transition state of the gas-phase oxidative addition WCp2 + SiH2Cl2 → W(SiH2Cl)Cp2Cl, triplet channel | ωB97X-D3(BJ) | Si-Cl distance (breaking bond) 2.35 Å | Si-Cl Mayer bond order (breaking bond) 0.64 | W-Si distance (forming bond) 2.54 Å | W-Si Mayer bond order (forming bond) 0.81 | W-Cl distance (forming bond) 3.14 Å | W-Cl Mayer bond order (forming bond) 0.32
gas-phase oxidative addition NbHCp2 + SiH2Cl2 → NbH(SiH2Cl)Cp2Cl | ωB97X-D3(BJ) (remark: an atom bridges the metal and another atom in the product) | Si-Cl distance (broken bond, in the product) 2.55 Å | Si-Cl Mayer bond order (broken bond, in the product) 0.31 | Nb-Si distance (new bond in the product) 2.57 Å | Nb-Si Mayer bond order (new bond in the product) 0.79 | Nb-Cl distance (new bond in the product) 2.53 Å | Nb-Cl Mayer bond order (new bond in the product) 0.76
protolytic elimination of HCl from SiH2ClF + HF to form SiH2F2 in the gas phase | ωB97X-D3(BJ) | Si-Cl distance (reacting bond in the first reactant) 2.04 Å | Si-Cl Mayer bond order (reacting bond in the first reactant) 1.18 | Hirshfeld charge on the Si in the first reactant 0.44 e | H-F distance (reacting bond in the second reactant) 0.93 Å | H-F Mayer bond order (reacting bond in the second reactant) 0.97
transition state for gas-phase ligand exchange between NiCl2 and SiH2I2 to give NiClI and SiH2ClI, triplet channel | ωB97X-D3(BJ) | Si-Cl distance (forming bond) 2.28 Å | Si-Cl Mayer bond order (forming bond) 0.75
pre-reactive complex for gas-phase ligand exchange between SiHCl2CH3 and Al(CH3)3 to form SiHCl(CH3)2 and Al(CH3)2Cl, total electron spin 0 | ωB97X-D3(BJ) | Si-Cl distance (bond that the reaction breaks) 2.08 Å | Si-Cl Mayer bond order (bond that the reaction breaks) 1.01 | Al-C distance (bond that the reaction breaks) 1.97 Å | Al-C Mayer bond order (bond that the reaction breaks) 1.02 | Si-C distance (bond that the reaction forms) 3.60 Å | Si-C Mayer bond order (bond that the reaction forms) 0.02
an intermediate of the gas-phase ligand exchange IrCl3 + SiH(CH3)3 → IrHCl2 + SiCl(CH3)3, triplet, whose only reacting bonds are the old Ir-Cl and the new Ir-H | ωB97X-D3(BJ) | Si-Cl distance (bond that the reaction forms) 3.32 Å | Si-Cl Mayer bond order (bond that the reaction forms) 0.07
gas-phase abstraction reaction of SiH2Cl2 with GeH3 to give SiH2Cl and GeH3Cl | ωB97X-D3(BJ) | Si-Cl distance (reacting bond in the first reactant) 2.04 Å | Si-Cl Mayer bond order (reacting bond in the first reactant) 1.18 | Hirshfeld charge on the Si in the first reactant 0.35 e
pre-reactive complex for gas-phase ligand exchange between InCl3 and SiH2I2 to form InCl2I and SiH2ClI, total electron spin 0 | ωB97X-D3(BJ) | Si-Cl distance (bond that the reaction forms) 3.44 Å | Si-Cl Mayer bond order (bond that the reaction forms) 0.06